Simulation summary

ferroelectric orthorhombic hafnium dioxide, yttrium incorporated on the hafnium sublattice paired with tantalum incorporated on the hafnium sublattice, lowest-energy configuration for each charge state; HSE06 (remark: the supercell may bias an open shell's anisotropy; not checked against measurements); slope of the formation energy with tensile biaxial strain in the (001) plane (charge -1, Fermi level at the valence band top) -93 meV/%; slope of the formation energy with tensile strain under uniaxial stress along [100] (charge -1, Fermi level at the valence band top) 5 meV/%
Si2N2O (Cmc21), B on Si's site next to N on O's site, in its lowest form at each charge; r²SCAN (remark: the supercell may bias an open shell's anisotropy; not checked against measurements); slope of the formation energy with tensile biaxial strain in the (001) plane (charge 0) 86 meV/%; slope of the formation energy with tensile strain under uniaxial stress along [100] (charge 0) 37 meV/%
alpha-quartz SiO2 (P3221), Mg on Si's site next to interstitial F, in its lowest form at each charge; HSE06 (remark: the supercell may bias an open shell's anisotropy; not checked against measurements); slope of the formation energy with tensile biaxial strain in the (001) plane (charge -2, Fermi level at the valence band top) -87 meV/%; slope of the formation energy with tensile strain under uniaxial stress along [100] (charge -2, Fermi level at the valence band top, minimum over orientations) -71 meV/%; slope of the formation energy with tensile strain under uniaxial stress along [100] (charge -2, Fermi level at the valence band top, maximum over orientations) -21 meV/%
beta-trisilicon tetranitride, carbon incorporated on the silicon sublattice paired with carbon incorporated on the silicon sublattice, lowest-energy configuration for each charge state; DD-r2SCAN (remark: the supercell may bias an open shell's anisotropy; not checked against measurements); slope of the formation energy with tensile biaxial strain in the (001) plane (charge +1, Fermi level at the valence band top) 198 meV/%; slope of the formation energy with tensile strain under uniaxial stress along [100] (charge +1, Fermi level at the valence band top, minimum over orientations) -54 meV/%; slope of the formation energy with tensile strain under uniaxial stress along [100] (charge +1, Fermi level at the valence band top, maximum over orientations) 172 meV/%
rutile SnO2 (P42/mnm), Ca on Sn's site, in its lowest form at each charge; DD-r2SCAN (remark: the supercell may bias an open shell's anisotropy; not checked against measurements); slope of the formation energy with tensile biaxial strain in the (001) plane (charge -1, Fermi level at the valence band top) -214 meV/%; slope of the formation energy with tensile strain under uniaxial stress along [100] (charge -1, Fermi level at the valence band top) -43 meV/%
alpha-aluminium oxide (R-3c), zinc incorporated on the aluminum sublattice paired with lanthanum incorporated on the aluminum sublattice, lowest-energy configuration for each charge state; DD-r2SCAN (remark: the supercell may bias an open shell's anisotropy; not checked against measurements); slope of the formation energy with tensile biaxial strain in the (001) plane (charge 0) -744 meV/%; slope of the formation energy with tensile strain under uniaxial stress along [100] (charge 0, minimum over orientations) -324 meV/%; slope of the formation energy with tensile strain under uniaxial stress along [100] (charge 0, maximum over orientations) -222 meV/%
monoclinic ZrO2 (P21/c), C on O's site next to Sr on Zr's site, in its lowest form at each charge; HSE06 (remark: the supercell may bias an open shell's anisotropy; not checked against measurements); slope of the formation energy with tensile biaxial strain in the (001) plane (charge -1, Fermi level at the valence band top) -401 meV/%; slope of the formation energy with tensile strain under uniaxial stress along [100] (charge -1, Fermi level at the valence band top) -185 meV/%
beta-gallia (C2/m), sulfur incorporated on the oxygen sublattice paired with iron incorporated on the gallium sublattice, lowest-energy configuration for each charge state; r²SCAN (remark: the supercell may bias an open shell's anisotropy; not checked against measurements); slope of the formation energy with tensile biaxial strain in the (001) plane (charge -1, Fermi level at the valence band top) -180 meV/%; slope of the formation energy with tensile strain under uniaxial stress along [100] (charge -1, Fermi level at the valence band top) -16 meV/%
cubic calcium difluoride, yttrium incorporated on the calcium sublattice paired with sodium incorporated on the calcium sublattice, lowest-energy configuration for each charge state; DD-r2SCAN (remark: the supercell may bias an open shell's anisotropy; not checked against measurements); slope of the formation energy with tensile biaxial strain in the (001) plane (charge +1, Fermi level at the valence band top, minimum over orientations) -61 meV/%; slope of the formation energy with tensile biaxial strain in the (001) plane (charge +1, Fermi level at the valence band top, maximum over orientations) 12 meV/%; slope of the formation energy with tensile strain under uniaxial stress along [110] (charge +1, Fermi level at the valence band top, minimum over orientations) -24 meV/%; slope of the formation energy with tensile strain under uniaxial stress along [110] (charge +1, Fermi level at the valence band top, maximum over orientations) 3 meV/%
bixbyite In2O3 (Ia-3), Mg on In's site next to a vacancy of In, in its lowest form at each charge; DD-r2SCAN (remark: the pair may not be bound; the supercell may bias an open shell's anisotropy; not checked against measurements); slope of the formation energy with tensile biaxial strain in the (001) plane (charge -3, Fermi level at the valence band top, minimum over orientations) -70 meV/%; slope of the formation energy with tensile biaxial strain in the (001) plane (charge -3, Fermi level at the valence band top, maximum over orientations) -35 meV/%; slope of the formation energy with tensile strain under uniaxial stress along [110] (charge -3, Fermi level at the valence band top, minimum over orientations) -50 meV/%; slope of the formation energy with tensile strain under uniaxial stress along [110] (charge -3, Fermi level at the valence band top, maximum over orientations) 11 meV/%
rutile germanium oxide (P42/mnm), palladium incorporated on the germanium sublattice, lowest-energy configuration for each charge state; r²SCAN (remark: the supercell may bias an open shell's anisotropy; not checked against measurements); slope of the formation energy with tensile biaxial strain in the (001) plane (charge -1, Fermi level at the valence band top) -198 meV/%; slope of the formation energy with tensile strain under uniaxial stress along [100] (charge -1, Fermi level at the valence band top) -52 meV/%
magnesium monoxide (Fm-3m), lithium incorporated on the magnesium sublattice paired with lithium incorporated on the magnesium sublattice, lowest-energy configuration for each charge state; HSEsol (remark: the supercell may bias an open shell's anisotropy; not checked against measurements); slope of the formation energy with tensile biaxial strain in the (001) plane (charge -1, Fermi level at the valence band top, minimum over orientations) -5 meV/%; slope of the formation energy with tensile biaxial strain in the (001) plane (charge -1, Fermi level at the valence band top, maximum over orientations) -4 meV/%; slope of the formation energy with tensile strain under uniaxial stress along [110] (charge -1, Fermi level at the valence band top, minimum over orientations) -36 meV/%; slope of the formation energy with tensile strain under uniaxial stress along [110] (charge -1, Fermi level at the valence band top, maximum over orientations) 32 meV/%
HfSiO4 (I41/amd), N on O's site next to Y on Hf's site, in its lowest form at each charge; HSE06 (remark: the pair may not be bound; the supercell may bias an open shell's anisotropy; not checked against measurements); slope of the formation energy with tensile biaxial strain in the (001) plane (charge -1, Fermi level at the valence band top) -223 meV/%; slope of the formation energy with tensile strain under uniaxial stress along [100] (charge -1, Fermi level at the valence band top, minimum over orientations) -129 meV/%; slope of the formation energy with tensile strain under uniaxial stress along [100] (charge -1, Fermi level at the valence band top, maximum over orientations) -83 meV/%
zirconium(IV) silicate (I41/amd), yttrium incorporated on the zirconium sublattice paired with lanthanum incorporated on the zirconium sublattice, lowest-energy configuration for each charge state; HSE06 (remark: the supercell may bias an open shell's anisotropy; not checked against measurements); slope of the formation energy with tensile biaxial strain in the (001) plane (charge -1, Fermi level at the valence band top) -423 meV/%; slope of the formation energy with tensile strain under uniaxial stress along [100] (charge -1, Fermi level at the valence band top, minimum over orientations) -215 meV/%; slope of the formation energy with tensile strain under uniaxial stress along [100] (charge -1, Fermi level at the valence band top, maximum over orientations) -190 meV/%
rhombohedral lanthanum aluminum oxide (R-3c), iron incorporated on the aluminum sublattice, lowest-energy configuration for each charge state; HSE06 (remark: rough, as the host's stress is far from linear; the spin is unsure; the supercell may bias an open shell's anisotropy; not checked against measurements); slope of the formation energy with tensile biaxial strain in the (001) plane (charge +1, Fermi level at the valence band top) -4 meV/%; slope of the formation energy with tensile strain under uniaxial stress along [100] (charge +1, Fermi level at the valence band top, minimum over orientations) -4 meV/%; slope of the formation energy with tensile strain under uniaxial stress along [100] (charge +1, Fermi level at the valence band top, maximum over orientations) 2 meV/%
hexagonal lanthanum(III) oxide (P-3m1), vacancy on the oxygen sublattice paired with strontium incorporated on the lanthanum sublattice, lowest-energy configuration for each charge state; DD-r2SCAN (remark: the supercell may bias an open shell's anisotropy; not checked against measurements); slope of the formation energy with tensile biaxial strain in the (001) plane (charge 0) -93 meV/%; slope of the formation energy with tensile strain under uniaxial stress along [100] (charge 0, minimum over orientations) -27 meV/%; slope of the formation energy with tensile strain under uniaxial stress along [100] (charge 0, maximum over orientations) -13 meV/%